Computed values

The reaction N-H* + MoO2Br2 → N-MoO2Br* + HBr on a-Si3N4 with an areal density of 4.3 per nm² for NH2 and 4.3 per nm² for NH (1.16 nm² cell) was studied in HSE06-D3(BJ)//r2SCAN+rVV10 (remark: not checked against measurements; its edge-sharing tetrahedra may be unusually reactive; one patch of a glass that a learned potential made; the slab has a lower form), where its reaction energy (from the separated reactants to the separated products) equals -0.35 eV and its reaction energy (from the separated reactants to the separated products, with the surface annealed) equals -0.42 eV.

Within RPBE//rev-vdW-DF2, Al(N(CH3)3)* → Al* + N(CH3)3* on the Co(0001) surface (remark: this method puts whole depositions too far uphill) is found to have a reaction energy (each species adsorbed separately) of 0.89 eV.

Within RPBE//rev-vdW-DF2, *MoO(OH)Br2 + *H → *MoOBr2 + *H2O on Mo(111) (remark: this method puts whole depositions too far uphill) is found to have a reaction energy (each species adsorbed separately) of 0.36 eV.

the bond-breaking step that turns adsorbed CH3C(CH2)CH3 into adsorbed CH3C(CH2)CH2 plus hydrogen adatom on N/Ti-terminated TiN(100) was studied in RPBE//rev-vdW-DF2 (remark: not checked against measurements), where its reaction energy (each species adsorbed separately) equals 0.58 eV.

the surface reaction CH3Cl_ads → CH3_ads + Cl_ads on single-crystal Ir(111) was studied in RPBE//rev-vdW-DF2 (remark: not checked against measurements), where its reaction energy (each species adsorbed separately) equals -0.75 eV.

the reaction MoCp(NH)* → Mo(Cp)* + NH* on Mo/N-terminated β-Mo2N(001) was studied in RPBE//rev-vdW-DF2 (remark: this method puts whole depositions too far uphill), where its reaction energy (each species adsorbed separately) equals 0.47 eV.

Within rev-vdW-DF2//r2SCAN+rVV10, the reaction Hhfac → C5HF6O2* + H* (by C-H scission; Hhfac = hexafluoroacetylacetone (enol)) on bare W(110) (1.13 nm² cell) (remark: not checked against measurements) is found to have a reaction energy (from the separated reactants to the adsorbed products) of -3.53 eV.

the reaction NbH2Cp2* → NbHCp2* + H* on Si-terminated NbSi2(10-12) was studied in optB88-vdW//rev-vdW-DF2 (remark: this method puts whole depositions too far uphill), where its reaction energy (each species adsorbed separately) equals -0.06 eV.

The reaction BCl3 → BCl2* + Cl* (opening one of the surface's Si-Si bonds) on Si(100)-(2×1), with one Cl on each dimer atom (1.18 nm² cell) was studied in r2SCAN+rVV10 (remark: not checked against measurements), where its reaction energy (from the separated reactants to the adsorbed products) equals 1.70 eV.

the surface reaction C5H4(C2H5)* → cyclo[C(CHCH3)CHCHCHCH]* + H* on the (211) facet of Rh was studied in r2SCAN+rVV10//rev-vdW-DF2 (remark: not checked against measurements; the slab's lower magnetic state isn't used), where its reaction energy (each species adsorbed separately) equals -0.47 eV.

Within RPBE//r2SCAN+rVV10, the reaction Ni(CO)4 → Ni(CO)3* + CO* (dissociative adsorption) on clean Ru(0001) (1.01 nm² cell) (remark: not checked against measurements; other bonds change too) is found to have a reaction energy (from the separated reactants to the product) of -2.21 eV.

The reaction Si-F + HF → Si-F + HF of one molecule with one Si-F bond in fluorosilicate glass (SiOF) with 7% F (modelled as Si36F8O68) (mean over 3 typical bonds) was studied in r2SCAN+rVV10 (remark: this method missed its lab check on reaction energies; the glass is a bond-switching model; an exchange, so it measures only a rearrangement of the glass), where its reaction energy (from the free gas and the empty glass, with the by-product removed to the gas, negative if favourable) equals 0.00 eV.

The reaction Si-Si + NH3 → Si-NH2 + H-Si of one molecule with one Si-Si bond in glassy SiO_x at x = 1.5 (Si44O66 structural model) (at one 2.33 Å bond picked as typical, with the attacked Si bonded to 3 O and 1 Si, and the leaving Si to 1 O and 3 Si at angles of 104°, 108° and 114° to the bond) was studied in r2SCAN+rVV10 (remark: this method missed its lab check on reaction energies; the glass is a bond-switching model), where its reaction energy (from the free gas and the empty glass, negative if favourable) equals 0.09 eV.

The reaction GeH3* + H* → GeH2* + H2(g) (elimination from an adsorbed fragment; the group's H leaves with the other site's H) at neighbouring atoms of two dimers in one row (Ge-GeH3 and Ge-H) on Ge(001)-(2×1):H surface, apart from the reacting sites (2.56 nm² cell) was studied in rev-vdW-DF2//r2SCAN+rVV10 (remark: not checked against measurements), where its reaction energy (to the separated products) equals 0.65 eV and its reaction energy (to the adsorbed products, before desorption) equals 1.75 eV.

Within optB88-vdW//r2SCAN+rVV10, the reaction Ru(dmbd)(CO)3 → Ru(dmbd)(CO)2* + CO (Ru(dmbd)(CO)3 = tricarbonyl(2,3-dimethylbutadiene)ruthenium) on amorphous Ta2O5 with 4.7 OH/nm² (1.27 nm² cell) (remark: not checked against measurements; one patch of a glass that a learned potential made; other bonds change too; the slab has a lower form) is found to have a reaction energy (from the separated reactants to the adsorbed products) of -0.22 eV, a reaction energy (from the separated reactants to the separated products) of 0.10 eV and a desorption energy of the gaseous product of 0.32 eV.

Within ωB97M-V//r2SCAN+rVV10, the reaction O-H* + Mo(NtBu)2(NMe2)2 → O-Mo(NtBu)2(NMe2)* + HNMe2 (Mo(NtBu)2(NMe2)2 = bis(tert-butylimido)bis(dimethylamido)molybdenum) at a full inhibitor layer of butylphosphonic acid (bound by BuPO3H2 + OH* → PC4H10O3* + H2O; 3.4 per nm²), less one molecule per cell, on amorphous SiO2 with 4.1 OH/nm² (1.45 nm² cell) (remark: not checked against measurements; one patch of a glass that a learned potential made; the slab has a lower form) is found to have a reaction energy (from the separated reactants to the adsorbed products) of -0.68 eV and a reaction energy (from the separated reactants to the separated products) of 0.61 eV.

the reaction Al(CH2CHCH2)(N(CH3)2)* → Al(N(CH3)2)* + CH2CHCH2* on Al/Ni-terminated NiAl(110) was studied in RPBE//rev-vdW-DF2 (remark: this method puts whole depositions too far uphill), where its reaction energy (each species adsorbed separately) equals 0.36 eV.

the surface step cyclo[CH(SiH3)CHCHCHCH]* → cyclo[CH(SiH2)CHCHCHCH]* + H* on the Ni-terminated δ-Ni2Si(100) surface, axes b < a < c was studied in RPBE//rev-vdW-DF2 (remark: not checked against measurements), where its reaction energy (each species adsorbed separately) equals -0.12 eV.

the surface reaction Si2Cl6(ads) → SiCl2SiCl3(ads) + Cl(ads) on C49-TiSi2(021) with Si termination (lattice parameters a < c < b) was studied in r2SCAN+rVV10//rev-vdW-DF2 (remark: not checked against measurements), where its reaction energy (each species adsorbed separately) equals -1.30 eV.

The reaction Ge-H* + PH3 → Ge-PH2* + H2 on 2×1 reconstruction of the Si0.5Ge0.5 (100) surface terminated with one hydrogen per dimerized atom (1.22 nm² cell) was studied in rev-vdW-DF2//r2SCAN+rVV10 (remark: not checked against measurements; one random arrangement of the alloy), where its reaction energy (from the separated reactants to the adsorbed products) equals -0.40 eV, its reaction energy (from the separated reactants to the separated products) equals -0.36 eV and its desorption energy of the gaseous product equals 0.04 eV.

AlH(CH3)Br* → Al(CH3)Br* + H* on the Al-terminated Al3Ta(110) surface was studied in rev-vdW-DF2 (remark: this method puts whole depositions too far uphill), where its reaction energy (each species adsorbed separately) equals 0.64 eV.

Within HSE06-D3(BJ)//r2SCAN+rVV10, the reaction Mo(cht)(CO)3 → Mo(cht)(CO)2* + CO (Mo(cht)(CO)3 = tricarbonyl(cycloheptatriene)molybdenum) on AlN(0001) surface terminated by NH2 on three quarters of the top Al and by NH3 on the remaining quarter (1.00 nm² cell) (remark: not checked against measurements; the polar slab has an unscreened field) is found to have a reaction energy (from the separated reactants to the adsorbed products) of 0.47 eV, a reaction energy (from the separated reactants to the separated products) of 0.69 eV and a desorption energy of the gaseous product of 0.22 eV.

The reaction Hf(MeCp)2Me(OMe) → Hf(MeCp)2(OMe)* + Me* (Hf(MeCp)2Me(OMe) = methoxo(methyl)bis(methylcyclopentadienyl)hafnium) on clean amorphous Al2O3 (1.11 nm² cell) was studied in HSE06-D3(BJ)//r2SCAN+rVV10 (remark: not checked against measurements; one patch of a glass that a learned potential made), where its reaction energy (from the separated reactants to the adsorbed products) equals -3.06 eV.

Within r2SCAN+rVV10//rev-vdW-DF2, CH3OH* → CH2OH* + H* on the Al-terminated Al3Ti(110) surface (remark: not checked against measurements) is found to have a reaction energy (each species adsorbed separately) of 0.36 eV.

the surface reaction CH3N(CH3)CHC(CH2)O_ads → CH3N(CH2)CHC(CH2)O_ads + H_ads on single-crystal Cu(111) was studied in RPBE//rev-vdW-DF2 (remark: not checked against measurements), where its reaction energy (each species adsorbed separately) equals 0.69 eV.

Within optB88-vdW//rev-vdW-DF2, the decomposition of surface-bound SiF3N(CH3)2 to surface-bound N(CH3)2 and SiF3 on silicon-terminated TaSi2(10-12) (remark: not checked against measurements) is found to have a reaction energy (each species adsorbed separately) of -0.61 eV.

Within ωB97M-V//r2SCAN+rVV10, the etch step HBr(g) → Br (on 1 Ni) + H (on 1 O) (HBr splitting its H-Br bond, starting over Ni and O) on bare NiO(100) (1.38 nm² cell) (remark: not checked against measurements; no Hubbard U) is found to have a reaction energy (from the separated reactants to the product) of -1.38 eV.

the reaction Al(acac)(CH3)2* → Al(CH3)2* + acac* on Al-terminated θ-CuAl2(001) (acac: acetylacetonate) was studied in RPBE//rev-vdW-DF2 (remark: this method puts whole depositions too far uphill; the surface itself rearranges), where its reaction energy (each species adsorbed separately) equals 0.51 eV.

Within r2SCAN+rVV10, the reaction O-H* + Ru(cymene)(chd) → O-Ru(chd)(cymene·H)* (Ru(cymene)(chd) = (1,3-cyclohexadiene)(p-cymene)ruthenium) on Cu native-oxide surrogate, Cu2O(100) with 5.6 bridging OH per square nanometer (1.43 nm² cell) (remark: not checked against measurements) is found to have a reaction energy (from the separated reactants to the adsorbed products) of -0.09 eV.

Within RPBE//rev-vdW-DF2, the bond-breaking step that turns adsorbed AlClF into adsorbed AlF plus chlorine adatom on Al/Rh-terminated RhAl(110) (remark: this method puts whole depositions too far uphill) is found to have a reaction energy (each species adsorbed separately) of 0.17 eV.

Within optB88-vdW//rev-vdW-DF2, the reaction H2O* + O* → 2 OH* on Sc/Si-terminated ScSi(010) (axes c < a < b) (remark: not checked against measurements; the program warned about an electronic state) is found to have a reaction energy (each species adsorbed separately) of -1.23 eV.

the reaction CH3Cl* → CH3* + Cl* on Al-terminated RuAl(100) was studied in r2SCAN+rVV10//rev-vdW-DF2 (remark: not checked against measurements), where its reaction energy (each species adsorbed separately) equals -2.25 eV.